When Y2ZnIn (P4/mmm, #123) is calculated with r2SCAN, the number of 5p electrons per indium atom in filled states is 2.4 and the occupied In 5p band center relative to the Fermi level is -2.02 eV.